Pb₆C₅Ge in #156 | SevenNet-0 (machine-learned potential) | atomic volume: 21.0 Å³ per atom
InGa3Se2S2 in P3m1, +1% uniaxial strain along [11-20] | PBE+D3(BJ) | electron effective mass: 0.14 m₀
C40 CrSi₂ | PBEsol | frequency of the lowest Γ-point optical mode (negative values denote imaginary frequencies): 204.6 cm^-1
CsCl-type MgPd in Pm-3m, +3% uniaxial strain along [001] | LAK | calculated band-gap energy: 0.00 eV
ordered ZnGe₀.₅Si₀.₅N₂ in #7 | mBJ | hole effective mass m_h* harmonically averaged over directions: 0.901 m₀
Zn2SeTe in R3m, -2.4% biaxial strain in the (0001) plane | AM05 | calculated band-gap energy: 0.60 eV [experimental value: unstrained ZnSe0.5Te0.5 (alloy, F-43m): band gap = 2.12 eV]
TiPdTe₂S₂ in #10 | PBEsol | density of electronic states g(E) within roughly 0.2 eV on either side of the Fermi level: 0.471 states/eV per atom
Cd₂ZnS₃ in #156 | GW (G0W0 from LDA) | calculated direct gap E_g,dir: 2.262 eV
Li₂MgZrO₄ in #119, +0.8% uniaxial deformation along [001] | PET-MAD-S 1.6 (machine-learned potential) | frequency of the lowest Γ-point optical mode (negative values denote imaginary frequencies): -106.6 cm^-1
V3Al2N in P4132 | MACE-MPA-0 (machine-learned potential) | atomic volume: 12.2 Å³ per atom
PtPd₂Cd in #12 | PET-MAD-S 1.6 (machine-learned potential) | G_H: 44.65 GPa | VRH Young's modulus: 122.5 GPa | Poisson's ratio (Voigt–Reuss–Hill average): 0.372 | longitudinal wave speed c_L in a polycrystal: 4.028 km s⁻¹ | polycrystalline shear wave velocity: 1.819 km s⁻¹ | elastic-constant Debye temperature T_D: 242.3 K
RhAg4 in P-1, on the lattice of CoAg4 | PBEsol | mean nearest-neighbour (NN) spacing: 2.783 Å | average of the 12 shortest interatomic distances from the Rh site: 2.795 Å
ordered SrZr₀.₅Hf₀.₅O₃ in #38 | PBE | electron effective mass: 0.60 m₀
ordered ZnS₀.₅Se₀.₅ in #156, +1.5% isotropic strain within the (0001) plane | HSE06@PBE | calculated band-gap energy: 2.36 eV
Zr2N2O in P21/m, +3% biaxial strain in the (001) plane, other dimensions held | PET-MAD-S 1.6 (machine-learned potential) (remark: without LO-TO splitting) | highest optical phonon frequency at Γ: 671 cm^-1
ordered Hg₀.₂₅Zn₀.₇₅Te in #156 | PBE0@PBE | calculated direct gap E_g,dir: 1.839 eV
WMoS3Se, sheet | PBE | calculated band-gap energy: 1.60 eV
Pb₂FeNbO₆ in #25, antiferromagnetic order between adjacent (100) planes | PBEsol (remark: doubtful) | total energy with respect to the ferromagnetically initialised solution: -104.9 meV per Fe atom
Sc3BiO6 in R3 | revPBE | hole effective mass m_h* harmonically averaged over directions: 8.238 m₀
Pb₃S₂Se in #164 | WC | atomic volume: 27.0 Å³ per atom
VNbC2 in P-6m2, -1% biaxial strain in the (0001) plane | PBEsol | strain perpendicular to the (0001) plane: 0.986 %
NbVO₅ in #8, +1.6% isotropic strain within the (001) plane | LDA | electron effective mass: 1.04 m₀
ordered Cd₀.₅Zn₀.₅Al₂O₄ in #216 | TPSS | ΔE_f: -2.60 eV per atom
Ni6Ge2P in P-62m, -1% biaxial strain in the (0001) plane | PBEsol | strain perpendicular to the (0001) plane: 1.713 %